Calculated properties

formula	space group	case	observed	functional	remark	surface formation energy [J m⁻²]
LaIr₂Al₂	P4/nmm, tetragonal	(100) surface, t_film = 8.5 Å	-	PET-OMat-S (machine-learned potential)	-	1.40
CrRhAs	P6̄2m, hexagonal	(101̄0) surface, t_film = 11.1 Å	-	DFT (r2SCAN)	not the ground state	1.48
Pd₂Ag₅	C2/c, monoclinic	(001) surface, t_film = 11.0 Å	-	hybrid DFT (HSE06)	doubtful: it includes the strain energy of another functional's geometry	1.12
BaPd₅Ga₂	Immm, orthorhombic	(100) surface, t_film = 9.9 Å	-	DFT (r2SCAN)	-	1.05
MoRu₆Al₅	Immm, orthorhombic	(001) surface, t_film = 12.7 Å	-	DFT-PBEsol	-	2.49
WCr	Pm-3m	(110) surface, 4.2 Å film	-	HSE12	doubtful: it includes the strain energy of another functional's geometry	3.94
HfPd₃	R3̄m, rhombohedral	(0001) surface, t_film = 4.6 Å	-	TM	doubtful: it includes the strain energy of another functional's geometry	2.07
ScPd₂In₂	P3̄m1, trigonal	(0001) surface, t_film = 10.9 Å	-	MS-PBEl	-	0.98
KAgInCl₆	C2, monoclinic	(100) surface, t_film = 10.4 Å	-	DFT-PBEsol	-	0.13
Li₃Ba₂TaN₄	C2/c, monoclinic	(001) surface, t_film = 19.2 Å	-	MACE-MPA-0 (machine-learned potential)	-	0.64
RbKZn₂P₂	P3̄m1, trigonal	(112̄0) surface, t_film = 4.0 Å	-	HSE12	doubtful: it includes the strain energy of another functional's geometry	0.42
Ta₄Ga₂C	Pbam, orthorhombic	(100) surface, t_film = 10.8 Å	-	DFT (r2SCAN)	-	2.69
Fr₂NaAlCl₆	Fm3̄m, cubic	(110) surface, t_film = 14.6 Å	-	DFT-PBEsol	-	0.22
SC16 GaAs	-	(001) surface, t_film = 10.4 Å	GaAs (F-43m): surface energy 0.76 J/m² (single crystal, (110) face, double cantilever beam)	DFT (r2SCAN)	-	0.54
Co₃PdNi₂	P6̄m2, hexagonal	(112̄0) surface, t_film = 6.3 Å	-	PET-OMat-S (machine-learned potential)	-	2.08
Zr₄TiIn₅	P4/mmm, tetragonal	(110) surface, t_film = 4.4 Å	-	DFT (r2SCAN)	-	1.38